HSE06 on r2SCAN geometries run on a-InGaZnO₄, O atom (neighbours Ga at 1.85 Å (which has 4 O), In at 2.18 Å (6 O), In at 2.26 Å (6 O), In at 2.64 Å (4 O); 2.97 Å from the defect) at an O vacancy (charge +1; the missing O was bonded to 2 In and 1 Ga; nearest metals In at 1.9 Å, In at 2.0 Å, Ga at 2.6 Å, Ga at 2.7 Å and In at 3.5 Å) (remark: a learned potential made the glass) finished: atomic s spin population ρs in the PAW sphere = 0.005 electrons, spin-up minus spin-down p occupancy of the atom's PAW sphere = 0.034 electrons